r2SCAN+rVV10 gives tetragonal Sn(110) on cubic NdSe(100) an ideal work of separation (W_sep) of 1.24 J m⁻², a closest atomic contact across the interface of 3.17 Å and a work function of Sn minus that of NdSe of 2.00 eV.